Computed values

The reaction InCl3(g) → InCl2* + Cl* (dissociative adsorption) at the two atoms of one dimer (bare Ge and bare Ge) on otherwise H-terminated Ge(001)-(2×1) (slab model with a 2.56 nm² lateral cell) was studied in r²SCAN+rVV10, where its bond distance of the new In-Ge bond in the product state equals 2.57 angstrom and its bond distance of the new Cl-Ge bond in the product state equals 2.19 angstrom.